First-principles data

intermetallic Ni2Al3 (No. 164), F bound to the Al vacancy, energetically preferred Al site, 2 Al in the coordination shell of F, a single Ni transferred to the Al sublattice from its normal position
functional: DFT-r2SCAN
remark: not checked against measurements; includes the vacancy's move to another kind of site
E_b of interstitial F to the vacancy (no ZPE, E_b > 0 for attraction): 0.76 eV
interstitial F–vacancy binding energy including zero-point energy (positive = attractive): 0.76 eV